First-principles data

When SnSiGe3O9 in C2 is calculated with r²SCAN (remark: doubtful: the cell and its end members may not have kept one structure), the E_mix (ref. SnGe4O9 and SnSi4O9, both C2) is 30.83 meV/atom.